DFT results

Nb_3 cluster on 1L-MoSe₂ (before reaction with the surface) was studied in r²SCAN+rVV10 (remark: this method missed its lab check; the heaped form may be barely stable, or a saddle), where its E(heaped or upright) − E(flat-lying) equals 1.42 eV.
a 4-atom Nb cluster on bare wurtzite ZnO(10-10) (unreacted with the surface) was studied in r²SCAN+rVV10 (remark: this method missed its lab check; rests on an intact structure that is metastable against reacting with the surface; the flat form isn't level), where its E(heaped or upright) − E(flat-lying) equals 0.76 eV.
Mo(110)-supported Mn5 cluster (before reaction with the surface) was studied in DFT (PBEsol) (remark: the same calculation in r2SCAN+rVV10 missed its lab check), where its E(heaped or upright) − E(flat-lying) equals 1.02 eV.
Au_4/(2×1)-O/W(110) (θ_O = 0.5 ML, O at 3-fold hollow sites) (before reaction with the surface) was studied in r²SCAN+rVV10 (remark: this method missed its lab check; a larger cell may hold a lower, longer shape; the flat form isn't level), where its E(heaped or upright) − E(flat-lying) equals -1.41 eV.
Bi5 cluster adsorbed on clean ZrN(100) (before reaction with the surface) was studied in r²SCAN+rVV10 (remark: this method missed its lab check; the program warned about an electronic state; the flat form isn't level), where its E(heaped or upright) − E(flat-lying) equals 0.30 eV.
Within RPBE, Pd3 cluster adsorbed on clean RuO₂(110) (before reaction with the surface) (remark: the same calculation in r2SCAN+rVV10 missed its lab check; the slab's magnetism may be an artefact) is found to have an E(heaped or upright) − E(flat-lying) of 0.71 eV.